DFT results

formula & case & theory & remark & result \\
\hline
an extra C atom in amorphous Ru72B28 & mean over cells, without zero-point energy & PBEsol on rescaled r²SCAN geometries & not checked against measurements; a site's energy may be too low, if the glass itself settled; a most stable site has a host atom moved to another place, and a lower one may have been missed; a learned potential made the glass & solution energy at the most stable site per atom, relative to diamond 0.19 eV \\
additional C atom in a-Ti$_{42}$C$_{17}$N$_{41}$ & in one cell, at the most stable site, with nearby atoms C 1.41, C 1.45, Ti 2.05, Ti 2.57 Å away, without zero-point energy & RPBE on rescaled r²SCAN geometries & not checked against measurements; the glass itself settled at a site, which makes this unsure; a most stable site has a host atom moved to another place, and a lower one may have been missed; a learned potential made the glass & solution energy at the most stable site per atom, relative to diamond 0.07 eV \\
additional H atom in a-TaC & mean of the supercells, without zero-point correction & r2SCAN meta-GGA & not checked against measurements; the glass itself settled at a site, which makes this unsure; a learned potential made the glass & solution energy E$_{sol}$ at the lowest-energy site (per atom, referenced to H$_2$ gas) -0.43 eV \\
additional Br atom in a-W$_2$N & mean of the supercells, without zero-point correction & RPBE on rescaled r²SCAN geometries & not checked against measurements; the glass itself settled at a site, which makes this unsure; a most stable site has a host atom moved to another place, and a lower one may have been missed; a site's energy may be too low, if the glass itself settled; a learned potential made the glass & solution energy E$_{sol}$ at the lowest-energy site (per atom, referenced to Br$_2$ gas) 1.41 eV \\
an extra O atom in amorphous Cu50Zr50 & in one cell, at the most stable site, with nearby atoms Zr 2.19, Zr 2.23, Zr 2.27, Zr 2.30, Zr 2.41, Zr 2.46 Å away, without zero-point energy & r2SCAN meta-GGA & not checked against measurements; a learned potential made the glass & solution energy per atom at the energetically most favourable site, relative to spin-triplet O$_2$(g) -5.85 eV \\
an extra Cl atom in amorphous Ir45Ta55 & in one cell, at the most stable site, with nearby atoms Ta 2.41, Ta 2.43, Ta 2.44, Ta 2.55, Ta 2.67 Å away, without zero-point energy & RPBE on rescaled r²SCAN geometries & not checked against measurements; a site's energy may be too low, if the glass itself settled; a most stable site has a host atom moved to another place, and a lower one may have been missed; a learned potential made the glass & solution energy E$_{sol}$ at the lowest-energy site (per atom, referenced to Cl$_2$ gas) 1.24 eV \\
additional Cl atom in a-Ta$_{50}$N$_{32}$O$_{18}$ & in one cell, at the most stable site, with nearby atoms Ta 2.56, Ta 2.58, O 2.78, O 2.90, O 2.91, Ta 3.13 Å away, without zero-point energy & r2SCAN meta-GGA & not checked against measurements; a most stable site has a host atom moved to another place, and a lower one may have been missed; a learned potential made the glass & solution energy E$_{sol}$ at the lowest-energy site (per atom, referenced to Cl$_2$ gas) -1.96 eV \\
additional O atom in a-NbN & mean of the supercells, without zero-point correction & RPBE on rescaled r²SCAN geometries & not checked against measurements; a most stable site has a host atom moved to another place, and a lower one may have been missed; a cell of the glass isn't fully settled; a learned potential made the glass & solution energy per atom at the energetically most favourable site, relative to spin-triplet O$_2$(g) -3.36 eV \\
additional F atom in a-TaN & one cell, deepest site, neighbors: Ta (2.23 Å), Ta (2.31 Å), Ta (2.33 Å), ZPE excluded & PBEsol on rescaled r²SCAN geometries & not checked against measurements; a most stable site has a host atom moved to another place, and a lower one may have been missed; a learned potential made the glass & solution energy E$_{sol}$ at the lowest-energy site (per atom, referenced to F$_2$ gas) -3.82 eV \\
an extra Cl atom in amorphous W2N & in one cell, at the most stable site, with nearby atoms W 2.33, W 2.43, W 2.54, W 2.54, W 2.55 Å away, without zero-point energy & RPBE on rescaled r²SCAN geometries & not checked against measurements; the glass itself settled at a site, which makes this unsure; a cell of the glass isn't fully settled; a most stable site has a host atom moved to another place, and a lower one may have been missed; a learned potential made the glass & solution energy E$_{sol}$ at the lowest-energy site (per atom, referenced to Cl$_2$ gas) 0.71 eV \\
an extra H atom in amorphous Ti42C17N41 & in one cell, at the most stable site, with nearby atoms C 1.10, C 2.15, Ti 2.34 Å away, without zero-point energy & r2SCAN meta-GGA & not checked against measurements; a learned potential made the glass & solution energy E$_{sol}$ at the lowest-energy site (per atom, referenced to H$_2$ gas) -0.65 eV \\
additional F atom in a-Ta$_4$N & mean of the supercells, without zero-point correction & PBEsol on rescaled r²SCAN geometries & not checked against measurements; a most stable site has a host atom moved to another place, and a lower one may have been missed; a learned potential made the glass & solution energy E$_{sol}$ at the lowest-energy site (per atom, referenced to F$_2$ gas) -2.98 eV \\
an extra H atom in amorphous Ta50Si20N30 & mean over cells, without zero-point energy & RPBE on rescaled r²SCAN geometries & not checked against measurements; a learned potential made the glass & solution energy E$_{sol}$ at the lowest-energy site (per atom, referenced to H$_2$ gas) -0.03 eV \\
additional O atom in a-Mo$_2$C & energetically most favourable site in one cell, with molybdenum neighbours 2.05, 2.06, 2.10 and 2.11 Å away, ZPVE omitted & PBEsol on rescaled r²SCAN geometries & not checked against measurements; a most stable site has a host atom moved to another place, and a lower one may have been missed; a learned potential made the glass & solution energy per atom at the energetically most favourable site, relative to spin-triplet O$_2$(g) -2.53 eV \\
additional O atom in a-Ta$_{39}$Al$_{14}$N$_{47}$ & in one cell, at the most stable site, with nearby atoms Al 1.78, Al 1.81, Ta 2.18, Ta 2.29 Å away, without zero-point energy & PBEsol on rescaled r²SCAN geometries & not checked against measurements; a most stable site has a host atom moved to another place, and a lower one may have been missed; a learned potential made the glass & solution energy per atom at the energetically most favourable site, relative to spin-triplet O$_2$(g) -4.51 eV \\
additional Br atom in a-WN & in one cell, at the most stable site, with nearby atoms W 2.62, W 2.65, N 2.77, N 2.97, W 2.99, W 3.03, W 3.06, W 3.10, W 3.26, W 3.27 Å away, without zero-point energy & PBEsol on rescaled r²SCAN geometries & not checked against measurements; the glass itself settled at a site, which makes this unsure; a most stable site has a host atom moved to another place, and a lower one may have been missed; a learned potential made the glass & solution energy E$_{sol}$ at the lowest-energy site (per atom, referenced to Br$_2$ gas) -0.57 eV \\